Calculated properties

Formula; System; Theory; Remark; Result
aminated m-HfO2(001) with 3.8 bridging NH2/nm² and 3.8 bridging OH/nm²; C atom (bonded to 2 O, and to O of the surface) of intact adsorbed CO2, adsorbed at a surface density of 0.95 × 10¹⁴ per cm²; HSE06 ΔSCF on r2SCAN+rVV10 geometries; "not checked against measurements; the surface is metastable, as it has a lower form; at best metastable, as a reacted form is lower; less sure, as electrons probably drifted into a level that the hole pulls down"; ΔBE(C 1s) vs. gas-phase CO2 (reference C bonded to 2 O) -4.05 eV
α-cristobalite SiO2(101) with 4.9 single silanols per nm²; "C atom (in C4H12NO3Si; bonded to 3 H and C; C-C 1.51 Å) of the adsorbed product of the step O-SiH2(NEt2)* + O3 → O-SiH2(NEtCHMe-OOOH)* (earlier: SiH2(NEt2)2 binds at O-H and loses NEt2 as HNEt2), coverage 0.61 per nm²"; PBEsol ΔSCF on r2SCAN+rVV10 geometries; "not checked against measurements; the product may have lower forms"; carbon 1s binding-energy shift relative to gas-phase SiH2[N(C2H5)2]2 C bonded to 3 H and C 0.58 eV
hydroxyl-terminated hexagonal La2O3(0001) with a surface OH density of 10.0 nm⁻²; "C atom (in C6H16N2Zr; bonded to 3 H and C; one of 2 alike) of the adsorbed product of the step O-H* + O-Zr(NEtMe)3* → (O)2Zr(NEtMe)2* + HNEtMe (earlier: Zr(NEtMe)4 binds at O-H and loses NEtMe as HNEtMe), adsorbed at a surface density of 0.83 × 10¹⁴ per cm²"; PBEsol ΔSCF on r2SCAN+rVV10 geometries; "not checked against measurements; one of several forms of this termination; the surface is metastable, as it has a lower form; the product may have lower forms; a little less sure, as it converged slowly"; core-level C 1s binding-energy shift relative to C bonded to 3 H and C in gaseous Zr(NEtMe)4 -1.58 eV
adsorbate-free Ru (0001) facet; "C atom (in C5H4; bonded to H and 2 C, and to Ru of the surface; C-C 1.47 to 1.48 Å, C-surface Ru 2.10 Å; one of 2 alike) of the adsorbed product of the step C5H5* → C5H4* + H* (earlier: Cp is adsorbed alone), adsorbed at a surface density of 0.99 × 10¹⁴ per cm²"; r2SCAN ΔSCF on r2SCAN+rVV10 geometries; "not checked against measurements; the product may have lower forms"; "core-level C 1s binding-energy shift (relative to C bonded to H and 2 C in gaseous CpH, C-C 1.35 to 1.46 Å, after adding the adsorbate-free surface's work function) -1.64 eV; initial-state part of the C 1s shift (relative to C bonded to H and 2 C in gaseous CpH, C-C 1.35 to 1.46 Å, after adding the adsorbate-free surface's work function) 1.55 eV; final-state (screening) part of the C 1s shift (relative to C bonded to H and 2 C in gaseous CpH, C-C 1.35 to 1.46 Å, after adding the adsorbate-free surface's work function) -3.19 eV"
monoclinic HfO2(001) between Ti3AlC(001) electrodes; "C atom (bonded to 6 Ti at 2.03 to 2.16 Å; 4.1 Å from the defect's centre; 2.0 Å into the electrode from the electrode's outer plane) at N on C's site (2.1 Å into the electrode from the electrode's outer plane) in a stack"; LAK ΔSCF on r2SCAN geometries; "atoms' shifts narrowly missed their lab check; one small model of the interface; the stack's own moments are left out"; C 1s core-level shift relative to the same atom in the defect-free structure 0.02 eV
pristine GaN(10-10); C atom (bonded to O, and to N and Ga of the surface) of intact adsorbed CO, adsorbed at a surface density of 1.01 × 10¹⁴ per cm²; HSE06 ΔSCF on r2SCAN+rVV10 geometries; not checked against measurements; C 1s core-electron binding energy shift (ΔCEBE) relative to C bound to O in an isolated CO molecule -4.95 eV